crystal	case	theory	remark	ΔE of ligand uptake [eV]
SnF<sub>4</sub>(001) slab	reaction Sn(C2H5)2* + F* + Zn(C2H5)2(g) → Sn(C2H5)3* + ZnF(C2H5)(g) at a top Sn atom (originally bonded to 6 F), 1.65 nm² cell	r2SCAN+rVV10	not checked against measurements; a state may be metastable	0.84
AlF<sub>3</sub> in amorphous form	reaction Al* + pyridine(g) → Al(py)* (py = pyridine) at a top Al atom (originally bonded to 5 F), 1.39 nm² cell	ωB97M-V//r2SCAN+rVV10	not checked against measurements; one site of one small amorphous model	-1.31
BaF2(111)	reaction Ba(C2H5)* + F* + C2H6(g) → Ba(C2H5)2* + HF(g) at a top Ba atom (originally bonded to 7 F), 1.48 nm² cell	rev-vdW-DF2//r2SCAN+rVV10	not checked against measurements	3.20
clean bixbyite Y<sub>2</sub>O<sub>3</sub>(111)	reaction YCl3* + en(g) → YCl3(en)* (en = ethylenediamine) at a top Y atom (originally bonded to 5 O), 1.94 nm² cell	r2SCAN+rVV10	not checked against measurements; a state may be metastable	-0.86
HfF<sub>4</sub>(100) slab	reaction Hf(NH2)3* + F* + NH3(g) → Hf(NH2)4* + HF(g) at a top Hf atom (originally bonded to 6 F), 1.52 nm² cell	ωB97M-V//r2SCAN+rVV10	not checked against measurements	1.17
fluorinated monoclinic ZrO2(-111), with 18.0 F per nm²	reaction Zr* + F* + CH4(g) → Zr(CH3)* + HF(g) at a top Zr atom (originally bonded to 6 F; already out on the surface, 6.4 Å from its lattice site), in a rebuilt form of the surface, 1.33 nm² cell	r2SCAN+rVV10	not checked against measurements; includes a rearrangement of the surface; the surface has many rebuilt forms, and lower ones may exist; the surface is metastable, as it has a lower form	2.36
a-SiO<sub>2</sub> with 1.4 free OH/nm²	reaction Si(acac)3* + Hacac(g) → Si(acac)4* + H* (on O) at a top Si atom (originally bonded to 4 O), 1.45 nm² cell	HSE06-D3(BJ)//r2SCAN+rVV10	not checked against measurements; a state may be metastable; another Si also takes a fifth neighbour, which the equation doesn't show; crowded by its periodic images; one patch of a glass that a learned potential made; the site is in a strained three-membered ring; the surface is metastable, as it has a lower form	-0.72
hexacoordinate site on the (01-12) face of GaF<sub>3</sub>	reaction Ga(OCH3)* + F* + Si(CH3)3(OCH3)(g) → Ga(OCH3)2* + SiF(CH3)3(g) at a top Ga atom (originally bonded to 6 F), 2.01 nm² cell	HSE06-D3(BJ)//r2SCAN+rVV10	not checked against measurements; a state may be metastable	-0.54